With PET-OMat-S+D3(BJ) (machine-learned potential), we obtain for 2H-tin disulfide in P-3m1, trigonal a cell volume per atom of 22.6 Å³/atom.

With WC, we obtain for MgAl2CGe in P3m1 (remark: doubtful: it includes the strain energy of another functional's geometry) a formation energy from the elements of 0.14 eV per atom.